First-principles data

Compound	Case	Functional	Remark	Result
Co on the Sc site at the Σ5 (210)[001] symmetric tilt grain boundary of L1_2 Al3Sc	solute coverage of 2.68 nm⁻²	r2SCAN meta-GGA	-	nearest-neighbor Co-Al distance (shortest) 2.46 Å; nearest-neighbor Co-Sc distance (shortest) 2.65 Å; segregation-induced normal expansion of the grain boundary, relative to the undecorated boundary -0.17 Å
substitutional Co on Al sites at the θ-CuAl2 (101)[010] symmetric tilt boundary	solute coverage of 4.34 nm⁻²	r2SCAN meta-GGA	a lower structure of the clean boundary exists	nearest-neighbor Co-Al distance (shortest) 2.38 Å; nearest-neighbor Co-Cu distance (shortest) 2.47 Å; net atomic charge of the Co solute from Bader analysis -1.97 e; segregation-induced normal expansion of the grain boundary, relative to the undecorated boundary -0.03 Å
Co substituting for Ni at the Σ3 (112)[1-10] symmetric tilt grain boundary in CsCl-type NiAl	1.24 solute atoms per nm²	r2SCAN meta-GGA	the solute's site lies off the boundary plane	nearest-neighbor Co-Al distance (shortest) 2.44 Å; nearest-neighbor Co-Ni distance (shortest) 2.85 Å; segregation-induced normal expansion of the grain boundary, relative to the undecorated boundary 0.00 Å